DFT results

silicon carbide (SiC) (F4̄3m, No. 216), gallium at a substitutional silicon site at the extrinsic stacking fault on the (111) plane, charge state -1
functional: PBEsol on r2SCAN geometries
remark: not checked against measurements
dopant segregation energy at the site closest to the fault plane, taken from the side of the polar fault with the lower dopant energy, negative values meaning segregation is favored: 0.102 eV
dopant segregation energy at the most favorable site near the fault, taken from the side of the polar fault with the lower dopant energy, negative values meaning segregation is favored: -0.020 eV

ruthenium (Ru) (P6₃/mmc, No. 194), Ru-site Mn at the energy barrier top for 1/3[11̄00] shear on (0001)
functional: RPBE on r2SCAN geometries
remark: not checked against measurements; the reference site may not be converged
E_seg at the site nearest the fault plane, negative for binding: -0.216 eV